Simulation summary

compound; system; functional; remark; EA (vertical) [eV]; adiabatic electron affinity (EA_a) [eV]; vertical electron detachment energy of the anion [eV]
gaseous PdF3; name: palladium trifluoride; r²SCAN-D4//ωB97X-D3(BJ); not checked against measurements; 3.71; 4.14; 4.36